DFT results

1. Ta3B4 (space group Immm), (010) top surface, current in that plane and perpendicular to [100], single crystal with fully diffuse surfaces: r2SCAN + a Boltzmann size-effect model (remark: not checked against measurements; its bulk resistivity comes from a calculation that missed its lab check) electrical resistivity as a 5 nm thin film at 295 K 23.6 μΩ cm, electrical resistivity as a 10 nm thin film at 295 K 17.5 μΩ cm, electrical resistivity as a 20 nm thin film at 295 K 14.3 μΩ cm
2. Ni3Sn4 (space group C2/m), averaged over orientations, single crystal with fully diffuse surfaces: RPBE + a Boltzmann size-effect model (remark: not checked against measurements; its bulk resistivity comes from a calculation that missed its lab check) electrical resistivity as a 5 nm thin film at 295 K 34.8 μΩ cm, electrical resistivity as a 10 nm thin film at 295 K 26.5 μΩ cm, electrical resistivity as a 20 nm thin film at 295 K 22.1 μΩ cm, electrical resistivity as a 50 nm thin film at 295 K 19.4 μΩ cm